Crystal	System	Method	Remark	Eth (thermochemical, 0 K) [eV]
the gas-phase dissociative ionization e⁻ + BMe3(NCMe) → BMe2(NCMe) + CH3⁺ + 2 e⁻	NCMe: acetonitrile	r2SCAN-D4//ωB97X-D3(BJ)	not checked against measurements	12.40
gas-phase dissociative electron attachment e⁻ + Ge(OH)(dmap) → Ge(OH) + dmap⁻	dmap: 1-dimethylamino-2-propoxo	ωB97M-V//ωB97X-D3(BJ)	not checked against measurements	2.65
gas-phase dissociative electron attachment e⁻ + SiMe2(OH) → SiMe(OH) + CH3⁻	-	PBE0-D3(BJ)//ωB97X-D3(BJ)	not checked against measurements	2.44
electron-attachment-induced cleavage of vapor-phase SiBr₃I into neutral SiBr₂I and the atomic bromine anion	-	B2GP-PLYP-D3(BJ)//ωB97X-D3(BJ)	not checked against measurements	0.41
gas-phase ion-pair formation e⁻ + Cu(NHMe) → Cu⁻ + NHMe⁺ (rearranged) + e⁻	-	CCSD(T)//ωB97X-D3(BJ)	not checked against measurements	7.04
polar dissociation of an isolated HCNH molecule to NH⁻ and CH⁺ by electron impact	parent molecule: iminomethyl radical	r2SCAN-D4//ωB97X-D3(BJ)	not checked against measurements	17.78
reaction Mo(O)H₂(g) + e⁻ → MoH₂⁻(g) + O(g)	-	B2GP-PLYP-D3(BJ)//ωB97X-D3(BJ)	not checked against measurements	5.71
the gas-phase dissociative ionization e⁻ + SnMe3Br → SnMe3⁺ + Br + 2 e⁻	-	B2GP-PLYP-D3(BJ)//ωB97X-D3(BJ)	not checked against measurements	10.01
gas-phase dissociative ionization e⁻ + Si(O)HMe → SiHMe + O⁺ + 2 e⁻	-	CCSD(T)//ωB97X-D3(BJ)	not checked against measurements	19.93
gas-phase DEA channel CHF₂CF₂ + e⁻ → CHF₂ + CF₂⁻	parent molecule: 1,1,2,2-tetrafluoroethyl radical	ωB97M-V//ωB97X-D3(BJ)	not checked against measurements	2.11
the gas-phase dissociative electron attachment e⁻ + GeF3Cl → GeF2Cl⁻ + F	-	CCSD(T)//ωB97X-D3(BJ)	not checked against measurements	1.56
gas-phase reaction e + CoFCl₂ → CoCl₂ + F⁺ + 2e	-	ωB97M-V//ωB97X-D3(BJ)	not checked against measurements	20.06
electron-attachment-induced cleavage of vapor-phase Si₂H₃ into neutral SiHSiH and the atomic hydrogen anion	parent molecule: disilenyl radical	B2GP-PLYP-D3(BJ)//ωB97X-D3(BJ)	not checked against measurements	1.65
gas-phase ion-pair formation e⁻ + Hf(OEt)3 → Hf(OEt)2⁺ + OEt⁻ + e⁻	-	ωB97M-V//ωB97X-D3(BJ)	not checked against measurements	9.38
electron-attachment-induced cleavage of vapor-phase MnOCl₂ into neutral MnCl₂ and the atomic oxygen anion	-	PBE0-D3(BJ)//ωB97X-D3(BJ)	not checked against measurements	0.92
gas-phase dissociative electron attachment e⁻ + Rh(C5Me5)(CO) → Rh(CO)⁻ + C5Me5	-	ωB97M-V//ωB97X-D3(BJ)	not checked against measurements; a ground state's spin is unsure	1.92
gas-phase dissociative electron attachment e⁻ + Zn(OSiMe3) → Zn + OSiMe3⁻	-	ωB97M-V//ωB97X-D3(BJ)	not checked against measurements	-0.96
free-electron attachment to vapor-phase AlCl₃(AsH₃) releasing one chlorine atom and leaving AlCl₂(AsH₃)⁻ as a loosely bound adduct of its fragments	-	PBE0-D3(BJ)//ωB97X-D3(BJ)	not checked against measurements	3.14
the gas-phase dissociative ionization e⁻ + TiCl3Br → TiCl2Br⁺ + Cl + 2 e⁻	-	r2SCAN-D4//ωB97X-D3(BJ)	not checked against measurements	12.72
gas-phase dissociative electron attachment e⁻ + YCl2(OMe) → YCl(OMe) + Cl⁻	-	r2SCAN-D4//ωB97X-D3(BJ)	not checked against measurements	1.72
the gas-phase dissociative ionization e⁻ + InMe2(OAc) → InMe(OAc) + CH3⁺ + 2 e⁻	-	B2GP-PLYP-D3(BJ)//ωB97X-D3(BJ)	not checked against measurements	12.49
gas-phase ion-pair formation e⁻ + Cu(acac)(SMe2) → Cu(acac)⁻ + Me2S⁺ + e⁻	acac: acetylacetonato	ωB97M-V//ωB97X-D3(BJ)	not checked against measurements	9.52
gas-phase reaction e + MoFCl₅ → MoCl₅ + F⁺ + 2e	-	PBE0-D3(BJ)//ωB97X-D3(BJ)	not checked against measurements	20.14
gas-phase dissociative ionization e⁻ + AsH2(OMe) → AsH2 + OCH3⁺ (rearranged) + 2 e⁻	-	ωB97M-V//ωB97X-D3(BJ)	not checked against measurements	9.94
the gas-phase dissociative electron attachment e⁻ + Ta(O)H → TaH + O⁻	-	B2GP-PLYP-D3(BJ)//ωB97X-D3(BJ)	not checked against measurements; includes a large, rough spin-orbit shift; a ground state's spin is unsure	6.80
electron-attachment-induced cleavage of vapor-phase CrS₂ into neutral CrS and the atomic sulfur anion	-	PBE0-D3(BJ)//ωB97X-D3(BJ)	not checked against measurements	1.14
the gas-phase dissociative ionization e⁻ + SiCl2 → SiCl + Cl⁺ + 2 e⁻	-	ωB97M-V//ωB97X-D3(BJ)	not checked against measurements	17.53
gas-phase Al(NCO)₂⁺ production via e⁻ + Al(NCO)₃ → Al(NCO)₂⁺ + NCO + 2e⁻	-	CCSD(T)//ωB97X-D3(BJ)	not checked against measurements	12.95
gas-phase dissociative ionization e⁻ + SnMe2F2 → SnMe2F + F⁺ + 2 e⁻	-	B2GP-PLYP-D3(BJ)//ωB97X-D3(BJ)	not checked against measurements	22.54
gas-phase dissociative electron attachment e⁻ + La(vinyl)Cl2 → LaCl2 + C2H3⁻	-	CCSD(T)//ωB97X-D3(BJ)	not checked against measurements	2.78
gas-phase dissociative electron attachment e⁻ + SnHMe → SnH⁻ + CH3	-	ωB97M-V//ωB97X-D3(BJ)	not checked against measurements	1.22
electron-attachment-induced cleavage of vapor-phase C₂F₃I into neutral CF₂CI and the atomic fluorine anion	parent molecule: trifluoroiodoethylene	CCSD(T)//ωB97X-D3(BJ)	not checked against measurements	1.51